{"compound": "InTiSBr5", "space_group": "#10", "system": "orbitals: Br In S Ti", "method": "r2SCAN+rVV10", "calculated smallest direct bandgap minus fundamental bandgap of an isolated layer [eV]": 0.04, "IP of the freestanding monolayer [eV]": 7.33, "vacuum potential step across an isolated monolayer [eV]": 0.00, "calculated band gap increase from bulk to freestanding monolayer [eV]": 0.10, "2D magnetization M_2D of a freestanding layer [μB per nm²]": 0}